First-principles data

Calculations on SiCl2* → SiCl* + Cl* on Rh(111) already carrying 7.9 × 10¹⁴ CO/cm² (1.01 nm² cell) with RPBE//rev-vdW-DF2 yield an activation energy (Ea) relative to the adsorbed reactant state of 0.53 eV, a reverse activation barrier from the separately adsorbed products of 0.57 eV and a ΔETS relative to the clean surface (gas-phase reference for both) of 1.48 eV.

Calculations on the reaction CH2C(C)CH2* → CH2C(C)CH* + H* on Al-terminated RuAl(100) with rev-vdW-DF2 (remark: this method missed its lab check) yield an activation energy (Ea) relative to the adsorbed reactant state of 1.87 eV.

With optB88-vdW//rev-vdW-DF2, we obtain for the reaction CCC* → C2* + C* on Ru(0001) (remark: the same calculation in rev-vdW-DF2 missed its lab check; only an estimate, as no saddle converged) an activation energy (Ea) relative to the adsorbed reactant state of 1.35 eV.

With RPBE//rev-vdW-DF2, we obtain for the reaction CH2C* → CH2* + C* on Si-terminated HfSi(210) (axes b < c < a) an activation energy (Ea) relative to the adsorbed reactant state of 2.18 eV.

Calculations on CH2NH2* → CH2NH* + H* on W(110) with r2SCAN+rVV10//rev-vdW-DF2 (remark: the same calculation in rev-vdW-DF2 missed its lab check) yield an activation energy (Ea) relative to the adsorbed reactant state of 0.95 eV.

Calculations on CH2CHCCH* → CHCHCCH* + H* on Cu(111) with RPBE//rev-vdW-DF2 yield an activation energy (Ea) relative to the adsorbed reactant state of 1.58 eV and a TS energy vs. gas-phase reactant of 1.16 eV.

Calculations on splitting of Rh(PF3)2* into Rh(PF3)* + PF3* on the mixed aluminum/rhodium-terminated RhAl(110) surface with r2SCAN+rVV10//rev-vdW-DF2 (remark: the same calculation in rev-vdW-DF2 missed its lab check; an earlier saddle may be higher) yield an activation energy (Ea) relative to the adsorbed reactant state of 0.59 eV.

With RPBE//rev-vdW-DF2, we obtain for CH3NC_ads → CH2NC_ads + H_ads on silicon-terminated Mo5Si3(110) an activation energy (Ea) relative to the adsorbed reactant state of 0.84 eV.

With RPBE//rev-vdW-DF2, we obtain for the reaction CCHCHC* → CHCHC* + C* on Ir(211) (remark: a much lower path may exist) an activation energy (Ea) relative to the adsorbed reactant state of 1.25 eV.

Calculations on the conversion of surface-bound SiIN(C(CH3)(NCH(CH3)2))(CH(CH3)2) to surface-bound SiN(C(CH3)(NCH(CH3)2))(CH(CH3)2) plus one iodine adatom on the nickel/silicon-terminated (111) face of NiSi with RPBE//rev-vdW-DF2 (remark: the surface itself rearranges; the saddle has no imaginary mode on a rigid slab; the top lies below the separated reactants or products) yield an activation energy (Ea) relative to the adsorbed reactant state of -0.26 eV.

Calculations on the decomposition of chemisorbed or physisorbed CH3C(C)CH3 to surface-bound CH3C(C)CH2 and H on Al/Ni-terminated NiAl(110) with r2SCAN+rVV10//rev-vdW-DF2 (remark: the same calculation in rev-vdW-DF2 missed its lab check; the surface itself rearranges) yield an activation energy (Ea) relative to the adsorbed reactant state of 1.11 eV.

Calculations on Si3H8_ad → SiH3SiH2SiH2_ad + H_ad on TiSi2(021) (C49 phase, Si termination, axes b > c > a) with RPBE//rev-vdW-DF2 (remark: an adsorbate has partly split; the barrier may be too low, as DFT didn't follow the whole path; the reactant is unbound in this method, so this means little) yield an activation energy (Ea) relative to the adsorbed reactant state of 0.22 eV.